{"compound": "clean (001) face of HfO2 in the monoclinic phase", "system": "surface Hf atom (bonded to 5 O, and to S of the adsorbate; 0.8 Å below the adsorbate-free surface's top heavy atom) beside reacted EtSH (split into C2H5S (on Hf) and H (on O)), coverage 0.95 per nm²", "method": "r2SCAN on r2SCAN+rVV10 geometries", "remark": "the surface is metastable, as it has a lower form; other products may be lower", "Hf Bader charge (ground state) [e]": 2.57, "Bader atomic charge q(Hf) in the core-hole final state, hole charge counted [e]": 2.65}
{"compound": "HfZrO4", "space_group": "Pc", "system": "C on O's site next to N on O's site, polar orthorhombic phase, Hf and Zr in alternate (001) planes, charge +3, on the O site with 2 Hf at 2.04 to 2.13 Å and 1 Zr at 2.17 Å and the O site with 2 Hf at 2.13 to 2.25 Å and 2 Zr at 2.13 to 2.26 Å, atom: Hf with 5 O at 2.05 to 2.14 Å, 1 N at 2.22 Å and 1 C at 2.32 Å, 2.2 Å from the defect", "method": "r²SCAN", "net Bader charge on Hf in the ground state [e]": 2.55, "Hf Bader charge variation ΔQ with respect to the perfect lattice [e]": -0.11}
{"compound": "α-cristobalite SiO2(101) with 4.9 single silanols per nm²", "system": "Hf atom (in C7H19HfN2O; bonded to O and 2 N, and to 2 O of the surface) of the adsorbed product of the step O-Hf(NEtMe)3* + MeOH → O-Hf(NEtMe)2(OMe)* + HNEtMe (earlier: Hf(NEtMe)4 binds at O-H and loses NEtMe as HNEtMe), coverage 0.61 per nm²", "method": "r2SCAN on r2SCAN+rVV10 geometries", "remark": "the product may have lower forms", "Hf Bader charge (ground state) [e]": 2.47, "Bader atomic charge q(Hf) in the core-hole final state, hole charge counted [e]": 2.53, "Bader electrons gained by the adsorbate upon core-hole creation (overestimates the charge transfer)": 0.21}
{"compound": "Si3N4(0001) (β phase, NH2: 6.0 nm⁻², NH: 6.0 nm⁻²)", "system": "Hf atom (in C6H16HfN2; bonded to 2 N, and to 3 N of the surface) of the adsorbed product of the step N-H* + N-Hf(NEtMe)3* → (N)2Hf(NEtMe)2* + HNEtMe (earlier: Hf(NEtMe)4 binds at N-H and loses NEtMe as HNEtMe), coverage 0.67 per nm²", "method": "r2SCAN on r2SCAN+rVV10 geometries", "remark": "the product may have lower forms", "Hf Bader charge (ground state) [e]": 2.36, "Bader atomic charge q(Hf) in the core-hole final state, hole charge counted [e]": 2.36, "Bader electrons gained by the adsorbate upon core-hole creation (overestimates the charge transfer)": 0.50}